r²SCAN predicts that P replacing Si at the (112)[1-10] STGB in C11b MoSi2 (most energetically favourable site, 1 impurity atom per 0.82 nm²) has a r_min(P–Si) measured from the solute of 2.27 Å, a r_min(P–Mo) measured from the solute of 2.39 Å, an atoms-in-molecules (AIM) charge of the P solute atom of -1.01 e and a Voronoi volume V_V of solute P of 15.8 Å3.